{"compound": "N_O in amorphous In-Ga-Zn-O (In:Ga:Zn = 4:1:1)", "system": "total charge 0, r(N–In) = 2.13 Å, 2.13 Å, 2.14 Å", "method": "r²SCAN", "remark": "a learned potential made the glass", "Bader charge of that N [e]": -1.15}